{"compound": "Sr2AuSb(111) surface", "space_group": "#225", "method": "r2SCAN+rVV10", "γ_surf [J m-2]": 0.65}
{"compound": "Li3LuZr3Ni4In3Bi", "space_group": "#8", "method": "HSE06", "mean atomic volume [Å³ per atom]": 16.9}
{"compound": "Ca3HgTi4O12", "space_group": "#11", "system": "gap: own, wavelength: 589, thickness: 500", "method": "r2SCAN", "calculated absorption onset relative to the band gap [eV]": 0.23, "calculated Kane parameter Ep for the transition across the lowest direct bandgap [eV]": 0.06, "index of refraction at 589 nm": 2.44, "589 nm birefringence": 0.042}
{"compound": "Pt3Ge2", "space_group": "C2/m", "method": "PBEsol", "crystallographic density Dx [g/cm³]": 14.60, "energy above the lowest-energy combination of other phases [meV/atom]": 93, "D(EF) [per eV per atom]": 0.41}